Q: What does r2SCAN+rVV10//rev-vdW-DF2 give for the reaction Ir(EtCp)(cod)* → Ir(cyclo[CCH2CH2CHCHCH2CH2CH])(EtCp)* + H* on Ir(111) precovered with 5.6 CO per nm² (1.61 nm² cell, cod: 1,5-cyclooctadiene) (remark: the same calculation in rev-vdW-DF2 missed its lab check on clean surfaces' barriers; the barrier may be too high, as the path starts above the reactants' lowest state; any barrier to entering the layer is left out)?
A: The E_a,app (from the gas-phase reactant) is -0.82 eV.

Task: estimate the r2SCAN result for sulfur grain-boundary diffusion along the CSL Σ5 (210)[001] symmetric tilt boundary in face-centred cubic rhodium (remark: this method missed its lab check).
Answer: E_m of the S–vacancy complex on Rh sites, ∥ [001] 0.98 eV, E_m of the S–vacancy complex on Rh sites, ∥ [1-20] 1.40 eV, E_m of the S interstitial/interstitialcy along [001] 1.10 eV and E_m of the S interstitial/interstitialcy along [1-20] 1.48 eV

Task: estimate the r2SCAN result for an O vacancy near the interface of amorphous La2O3 on amorphous SiO2 (1.2 Å into the amorphous SiO2 from interface 1, total charge 0, reaction: Si-Si + H2O → Si-OH + H-Si) (remark: one path at one site in one model; a route with other bond changes is lower; not checked against measurements).
Answer: back-reaction barrier, E_b,rev 3.12 eV

Q: What does PBE0-D3(BJ) on r2SCAN+rVV10 geometries give for one Ne atom in TiSi2O6 in non-crystalline form (most stable location in one simulation box, center-to-nearest-atom distance in undisturbed glass: 3.02 Å, shortest contact: Ne···O 3.02 Å) (remark: not checked against measurements; a learned potential made the glass)?
A: The insertion energy (from the gas phase, negative when bound) is -0.09 eV.

Q: What does rev-vdW-DF2 give for Al(acac)(CH3)2 on the Al/Ru-terminated RuAl(110) surface (acac: acetylacetonate) (remark: this method missed its lab check on binding energies)?
A: The adsorption Gibbs free energy ΔG_ads(T, p) at T = 200 °C and p = 10 Pa, harmonic approximation is -0.82 eV, the adsorption Gibbs free energy ΔG_ads(T, p) at T = 300 °C and p = 10 Pa, harmonic approximation is -0.48 eV and the adsorption Gibbs free energy ΔG_ads(T, p) at T = 400 °C and p = 10 Pa, harmonic approximation is -0.15 eV.

Task: estimate the ωB97M-V//r2SCAN+rVV10 result for the reaction GeH4(g) + H* → GeH3* + H2(g) (exchange with a surface group; the molecule's Ge atom gives one of its own H atoms to the leaving group, and takes the surface's) at a surface N atom on H-covered GaN(000-1) (H on three top atoms in four, 1.05 nm² cell) (remark: not checked against measurements).
Answer: E_ads of the unreacted molecule (negative = bound) -0.37 eV, energy change on going from the separated reactants to the separated products 0.05 eV, energy of the adsorbed products relative to the separated reactants, before desorption 0.02 eV and product desorption energy 0.03 eV

Task: estimate the DD-PBE0 on HSE06 geometries result for substitutional Os on the Zr site in m-ZrO2 (charge +2, spin 1, about C1 symmetry, nucleus: Zr with 7 O at 2.04 to 2.27 Å, 3.46 Å from the atom with the most spin) (remark: not checked against measurements).
Answer: ⁹¹Zr quadrupole coupling constant C_Q -28.1 MHz

Task: estimate the r2SCAN result for the (001) facet of TiO2 (P42/mnm) (17.7 Å rutile-type slab, stepped cut, in-plane cell a = 4.60 Å, b = 9.19 Å, Ti at 1.47 Å depth below the outermost atom) (remark: may depend on the slab's thickness).
Answer: net Bader charge 2.29 e and shortest titanium-oxygen distance 1.816 Å

Q: What does PBEsol ΔSCF on r2SCAN+rVV10 geometries give for a surface Ti atom (bonded to 8 Si, and to Br of the adsorbate; 0.1 Å above the adsorbate-free surface's top heavy atom; one of 2 alike) beside reacted Br2 (split into 2 × Br (on Ti)) on clean C54 TiSi2(001) surface (surface coverage 0.64 nm⁻²) (remark: its lab check passed, but had no case like this; the thin slab distorts; the surface is metastable, as it has a lower form; other products may be lower)?
A: The ΔBE(Ti 2p3/2) vs. the substrate peak is 0.82 eV.

Task: estimate the RPBE on rescaled r2SCAN geometries result for Br bound to the Ni vacancy in AlNi3 (Pm-3m) (Br with 8 Ni and 4 Al neighbors, incl. Ni vacancy formation, μ_Br from HBr with H2 as product, μ_Ni from pure Ni) (remark: not checked against measurements; run without spin, though r2SCAN would give the crystal moments).
Answer: solution energy E_sol excluding zero-point energy 3.33 eV and solution energy including r2SCAN zero-point energy 3.33 eV

Q: What does r2SCAN give for an O atom (bonded to 2 Ga and 1 Zn at 1.86 to 1.94 Å) in non-crystalline Ga-Zn oxide of metal composition Ga:Zn = 2:1 (pristine, quenched model 5) (remark: such values missed their lab check; a learned potential made the glass)?
A: The nuclear quadrupole coupling constant C_Q of ¹⁷O is 5.97 MHz and the η (EFG) is 0.53.

Q: What does r2SCAN give for an In atom (with a share of the trapped electrons; neighbours O at 2.07, 2.21, 2.21, 2.38 and 2.42 Å; nearest metal Ga at 2.86 Å; 1.81 Å from the defect) at an O vacancy with one H 3.7 Å away (charge -1; as H on metal; the missing O was bonded to 4 In; the metals nearest to the vacant site are Ga at 1.7 Å, In at 1.7 Å, In at 1.8 Å, In at 3.2 Å and Zn at 3.6 Å) in amorphous oxide with a metal composition of In:Ga:Zn = 4:1:1 (remark: such values missed their lab check, which had only other elements; a learned potential made the glass; it may ionize in a larger cell; metals trap two of the electrons, and in HSE06 such forms are almost never as stable as charge +1; the sign means little, as η is near 1)?
A: The ¹¹⁵In quadrupolar coupling constant C_Q is -129 MHz and the η (EFG) is 0.99.

Task: estimate the PBEsol ΔSCF on r2SCAN+rVV10 geometries result for a C atom (bonded to 3 H and C; one of 8 alike) of intact adsorbed Hf(OiPr)4 on Al2O3 (amorphous, 7.2 surface OH per nm²) (surface coverage 0.45 nm⁻²) (remark: not checked against measurements; one small patch, and a learned potential made the glass; the surface is metastable, as it has a lower form).
Answer: core-level C 1s binding-energy shift (relative to C bonded to 3 H and C in gaseous Hf(OiPr)4) -0.78 eV

Task: estimate the PBEsol on rescaled r2SCAN geometries result for cleavage along the (11-20) plane of MoP (P-6m2) (WC-type structure, cut between atomic planes 1.62 Å apart, with Mo and P outermost on both sides, reconstructed in a cell of 3.18 × 11.21 Å) (remark: not checked against measurements; may be of another magnetic state; may depend on the slab's thickness).
Answer: relaxed work of separation W_sep for the lowest-energy structure found with r2SCAN (both surfaces combined) 5.20 J/m^2

Q: What does r2SCAN+rVV10 give for polar orthorhombic (Pca21) Hf0.5Zr0.5O2 with La on 6.25% of the cation sites, Ce on 3.12% of the cation sites and compensating vacancies on 1.56% of the O sites (stress-free, one quasi-random Zr15Hf14La2CeO63 cell, uniform polarization reversal with the polar and spacer layers swapping roles) (remark: not checked against measurements)?
A: The transition-state energy for polarization switching, relative to the initial polar state is 45.1 meV per formula unit, the end-point energy difference of the switching path (final minus initial) at fixed dopant arrangement is 17.6 meV per formula unit and the c-axis spontaneous polarization, half the polarization change on switching is 44.7 μC cm⁻².

Task: estimate the HSE06 result for N_O-H complex near the a-Al2O3/a-In3GaZn2O8 interface (d_int = 0.1 Å (in a-In3GaZn2O8, from interface #1)) (remark: one site in one model; includes a wider rearrangement of the stack; its depth differs with its charge; the passivant doesn't stay bonded at the defect; an unsure charge correction; not checked against measurements).
Answer: binding energy (positive if bound) relative to interstitial H 5.3 Å into the amorphous In3GaZn2O8, Fermi level at the VBM of amorphous In3GaZn2O8 -1.12 eV

Q: What does LAK ΔSCF on r2SCAN geometries give for an O atom (neighbours In at 2.10 Å (which has 5 O), In at 2.15 Å (3 O), In at 2.20 Å (6 O); 3.15 Å from the defect) at an O vacancy (charge 0; the missing O was bonded to 3 In; nearest metals In at 1.6 Å, In at 2.0 Å, In at 2.4 Å, Zn at 3.1 Å and In at 3.5 Å) in non-crystalline In-Zn oxide of metal composition In:Zn = 2:1 (remark: not checked against measurements; a learned potential made the glass)?
A: The O 1s binding energy relative to the average for oxygen in the defect-free film is -0.17 eV.

Q: What does RPBE//rev-vdW-DF2 give for H atom transfer from adsorbed CH3CCHCCH2 to the Al-terminated NiAl(100) surface, leaving CH3CCHCCH*?
A: The forward activation barrier from the adsorbed reactant is 1.12 eV.

Q: What does LC-ωPBE-D3(BJ)/SMD//B3LYP-D4 give for the aqueous cleavage of the Si-Si bond of SiF3-Si(OH)3 (a cluster model of silicon) by HF (3 further explicit waters, etchant at 1 mol/L, associative path) (remark: this method missed its lab check; in ωB97M-V/SMD it lies below a neighboring minimum, so is no barrier from that side)?
A: The Gibbs free energy of TS3 (H transfer) relative to the separated reactants at 25 °C is 78.9 kJ mol⁻¹.

Task: estimate the ωB97M-V//ωB97X-D3(BJ) result for the gas-phase ligand exchange Rh(hfac)(CO)2 + SiH(CH3)3 → RhH(CO)2 + Si(CH3)3(OC(CF3)(CHC(CF3)(O))) (hfac: hexafluoroacetylacetonate).
Answer: Eckart κ(T) for the highest transition state at T = 100 °C 1, Eckart κ(T) for the highest transition state at T = 200 °C 1, Eckart κ(T) for the highest transition state at T = 300 °C 1 and Eckart κ(T) for the highest transition state at T = 400 °C 1

Q: What does r2SCAN give for Ti on Hf's site next to a vacancy of O in monoclinic HfO2 (P21/c) (on the O site with 3 Hf neighbours at a mean 2.08 Å, net spin 1 μB at charge +1 and 2 μB at charge 0) (remark: the spin is unsure; such values missed their lab check)?
A: The reorganization energy in charge state +1, from the optimized geometry of charge state 0 is 0.88 eV, the Huang-Rhys parameter for charge state +1, from the relaxed geometry of charge state 0 is 22, the effective vibrational quantum ħΩ at charge +1 along the generalized coordinate Q between charge states +1 and 0 is 33 meV, the reorganization energy in charge state 0, from the optimized geometry of charge state +1 is 0.84 eV, the Huang-Rhys parameter for charge state 0, from the relaxed geometry of charge state +1 is 21 and the effective vibrational quantum ħΩ at charge 0 along the generalized coordinate Q between charge states +1 and 0 is 32 meV.

Task: estimate the DD-r2SCAN result for N on O's site next to N on O's site in cubic Sc2O3 (Ia-3) (in its lowest form at each charge) (remark: the supercell may bias an open shell's anisotropy; not checked against measurements).
Answer: lowest principal elastic dipole moment at charge +2 and E_F = E_v (positive sign: defect expands the lattice) 1.1 eV, intermediate principal value of the elastic dipole tensor (positive = expansive) for charge state +2, Fermi level at the VBM 8.4 eV and maximum principal elastic dipole, charge +2, E_F − E_VBM = 0 (positive for expansion) 13.5 eV

Q: What does HSE06 give for a missing O atom paired with substitutional Ca on the Y site in cubic Y2O3 (Ia-3) (ground-state structure at each charge state q) (remark: the supercell may bias an open shell's anisotropy; not checked against measurements)?
A: The minimum principal component of the elastic dipole tensor for q = 0 (positive = expansive) is 2.0 eV, the second-largest principal component of the elastic dipole tensor for charge state 0 (positive if the defect expands the lattice) is 2.4 eV and the largest principal value of the elastic dipole tensor in charge state 0 (positive for lattice expansion) is 2.9 eV.

Task: estimate the HSE06 result for substitutional Ta on the Zn site in Zn4SeS3 (P-43m) (atomically ordered alloy, each species in equilibrium with its pure elemental phase) (remark: a hybrid suits this metal reservoir poorly; not checked against measurements).
Answer: formation energy ΔE_f with the Fermi level at the center of the bandgap 2.15 eV, thermodynamically stable charge state at E_F = E_VBM + E_g/2 1 e, E_form at the VBM (q = +3) -1.13 eV, E_form at the VBM (q = +2) -0.51 eV, E_form at the VBM (q = +1) 0.63 eV and E_form at the VBM (q = 0) 3.36 eV